Calculations on As substituting for Si at the coincidence interface of tetragonal WSi2(110) with Ti-terminated TiN(111) (lowest-energy site, one solute atom per 0.71 nm², 4:9 surface unit cell match, twist angle 0.2°, TiN strain 1.2% and 0.4%) with r2SCAN meta-GGA (remark: an idealized interface, with no sites tried inside the TiN) yield a nearest Ti neighbour distance from the As solute of 2.44 Å, a nearest W neighbour distance from the As solute of 2.53 Å, a nearest Si neighbour distance from the As solute of 2.59 Å, an atoms-in-molecules (AIM) charge of the As solute atom of -0.77 e and a site volume of the As solute from Voronoi tessellation of 13.8 Å³.